With r2SCAN+rVV10, we obtain for CaClSeTl (No. 160) a conduction-band effective mass of 1.13 m0.
Calculations on Br2CaH4S2 (No. 12) with PBEsol yield a conduction-band effective mass of 0.78 m0.
Calculations on FrScTe2 (No. 194) with WC yield a conduction-band effective mass of 0.57 m0.
Calculations on Ag2Cl6NaTl (No. 146) with vdW-DF3-opt2 yield a conduction-band effective mass of 0.44 m0.
Calculations on AlGaSSe2TeZn (No. 1) with PBEsol yield a conduction-band effective mass of 0.18 m0.
Calculations on BiNb2O8Sb (No. 8) with PBEsol (remark: doubtful: two programs disagree under PBEsol) yield a conduction-band effective mass of 1.22 m0.
With HISS+SOC, we obtain for Zn3SSeTe (Cm) a conduction-band effective mass of 0.16 m0.
Calculations on Li3BiS4 (I-42m) with PBEsol (remark: doubtful) yield a conduction-band effective mass of 0.68 m0.